Within DFT-r2SCAN, AuSb3O6 (space group P2/m) (P = 10 GPa) is found to have a hole conductivity effective mass (directional harmonic mean) of 2.147 m0. Within DFT (LDA), LiBrF6 (space group R-3m) (remark: doubtful) is found to have an effective mass of electrons of 2.25 m0. Nb2Mg3O8 (space group C2/m) was studied in DD-RSH-CAM, where its photon energy at which the absorption coefficient reaches 10 μm⁻¹ equals 8.063 eV, its 589 nm reflectivity equals 8.341 %, its refractive index n (λ = 589 nm) equals 1.812, its extinction coefficient at 589 nm equals 0.000, its refractive index n (λ = 193 nm) equals 2.072 and its extinction coefficient at 193 nm equals 0.000. Within revTPSS, Al2Ga2Lu (space group I4/mmm) is found to have an average volume per atom of 17 Å³ per atom. Within DFT (LDA), Al5GaP4As2 (space group Cm) is found to have an effective mass of electrons of 0.24 m0. CrSc3N (space group Pm-3m) was studied in DFT-HSE06 (remark: not the ground state), where its ΔHf equals -0.8 eV atom⁻¹. Within DD-r2SCANH, Na2Ba2UO2S4 (space group P-1) (+3% biaxial strain in the (001) plane) is found to have a calculated Eg (direct) of 3.280 eV. Within DFT-PBEsol, Al2Ta5Ti (space group P-4m2) is found to have a mean density of states in a window of roughly ±0.2 eV centred on EF of 1.389 states/eV per atom.